When GdYO2Se (P3m1) is calculated with r2SCAN, the O 2p electron count per atom (filled states) is 4.9, the normalized first moment of the occupied O 2p projected density of states about the VBM is -3.28 eV, the Se 4p electron count per atom (filled states) is 4.7 and the normalized first moment of the occupied Se 4p projected density of states about the VBM is -1.76 eV. We ran r2SCAN on Ba2IrPdZn6 (Fm-3m, No. 225) and found that its Zn 3d electron count per atom (filled states) is 10 and its band center ε_3d − E_F of occupied Zn states is -7.12 eV. We ran r2SCAN+rVV10 on BaPdSb (I41md, No. 109) and found that its Ba 5p electron count per atom (filled states) is 6.0, its band center ε_5p − E_F of occupied Ba states is -13.27 eV, its Pd 4d electron count per atom (filled states) is 9.5, its band center ε_4d − E_F of occupied Pd states is -2.66 eV, its Sb 5s electron count per atom (filled states) is 1.7 and its band center ε_5s − E_F of occupied Sb states is -9.09 eV. We ran r2SCAN+rVV10 on RhSnSr (P4/nmm, No. 129) and found that its Rh 4d electron count per atom (filled states) is 8.5, its band center ε_4d − E_F of occupied Rh states is -2.57 eV, its Sn 5s electron count per atom (filled states) is 1.5, its band center ε_5s − E_F of occupied Sn states is -7.84 eV, its Sn 5p electron count per atom (filled states) is 3.2 and its band center ε_5p − E_F of occupied Sn states is -2.71 eV. When AsFe2NY (Cmcm, No. 63) is calculated with r2SCAN, the As 4p electron count per atom (filled states) is 3.9, the band center ε_4p − E_F of occupied As states is -5.08 eV, the N 2p electron count per atom (filled states) is 4.3 and the band center ε_2p − E_F of occupied N states is -4.87 eV. When MnO8Se2Tl (C2/m, No. 12) is calculated with r2SCAN, the Tl 6s electron count per atom (filled states) is 2.0, the normalized first moment of the occupied Tl 6s projected density of states about the VBM is -2.74 eV, the Tl 6p electron count per atom (filled states) is 0.4, the normalized first moment of the occupied Tl 6p projected density of states about the VBM is -3.66 eV, the Mn 3d electron count per atom (filled states) is 4.9 and the normalized first moment of the occupied Mn 3d projected density of states about the VBM is -3.08 eV. When Sr3Ag2Sn7 (P2/m) is calculated with r2SCAN, the Ag 4d electron count per atom (filled states) is 9.8, the band center ε_4d − E_F of occupied Ag states is -5.40 eV, the Sn 5s electron count per atom (filled states) is 1.6, the band center ε_5s − E_F of occupied Sn states is -7.14 eV, the Sn 5p electron count per atom (filled states) is 3.0 and the band center ε_5p − E_F of occupied Sn states is -2.52 eV. We ran r2SCAN on AlLa2Zn3 (Fmmm, No. 69) and found that its La 5d electron count per atom (filled states) is 2.6, its band center ε_5d − E_F of occupied La states is -1.75 eV, its La 4f electron count per atom (filled states) is 0.1, its band center ε_4f − E_F of occupied La states is -1.15 eV, its Zn 3d electron count per atom (filled states) is 9.9 and its band center ε_3d − E_F of occupied Zn states is -7.19 eV.